Simulation summary

| Crystal | Case | Functional | Remark | Enthalpy at 298 K with respect to the infinitely separated reactants [kJ mol⁻¹] |
|---|---|---|---|---|
| intermediate in the oxidative addition reaction RuH2(PF3)3 + H2 → RuH4(PF3)3 in the gas phase | S = 0, new bonds formed and old bonds not yet broken | ωB97M-V//ωB97X-D3(BJ) | not checked against measurements | -91.1 |
| intermediate of the gas-phase reaction MoCl5 + Si(NH2)3 → MoCl4 + SiCl(NH2)3 | triplet, with both the old and the new bonds, off the path; second reactant: a molecular model of a K centre, which is a threefold Si with an unpaired electron; surface modeled: silicon nitride | PW6B95-D3(BJ)//ωB97X-D3(BJ) | not checked against measurements | -290.5 |
| pre-reaction complex of the gas-phase insertion ZnCl2 + SiF2 → Zn(SiClF2)Cl | spin-zero state | ωB97M-V//ωB97X-D3(BJ) | not checked against measurements | -37.6 |
| the product complex of the gas-phase ligand exchange RhCl(CO)2 + SiH2I2 → RhI(CO)2 + SiH2ClI | singlet | PW6B95-D3(BJ)//ωB97X-D3(BJ) | not checked against measurements | -140.6 |